First-principles data

Compound, Symmetry, System, Theory, Remark, Result
amorphous InGaZnO4, -, "In atom (bonded to 5 O at 2.05 to 2.37 Å), sample 5, generated by quenching, no defect introduced", DFT (r2SCAN), "such values missed their lab check, which had only other elements; a learned potential made the glass", quadrupole coupling C_Q of ¹¹⁵In -254 MHz; field-gradient asymmetry η 0.71
Mo (molybdenum), "Im-3m, No. 229", "freestanding (100) thin film (t = 2.37 nm), 15-layer slab", DFT (r2SCAN), -, density of states at the Fermi level 0.621 states/(eV atom)
otherwise clean GaAs(001)-β2(2×4), -, "reaction H2(g) + Cl* → H* + HCl(g) (exchange with a surface group; the molecule's H atom bonds to the surface group's Cl atom, and the rest of the molecule stays on the surface) at a surface Ga atom at the trench's edge, a neighbouring As bears H, 2.55 nm² cell", r2SCAN+rVV10, not checked against measurements, "activation barrier (from the adsorbed state) 1.50 eV; transition-state energy (relative to the separated reactants) 1.39 eV; reverse barrier (from the adsorbed products) 0.83 eV; overall barrier (largest rise from any state to a later one, desorption included) 1.50 eV"
gaseous AlCl3(AsH3), -, name: (arsine)trichloroaluminium, PBE0-D3(BJ)//ωB97X-D3(BJ), not checked against measurements; DFT may falsely share the charge between the ion's pieces, adiabatic ionization energy (the cation is in loosely held pieces) 9.70 eV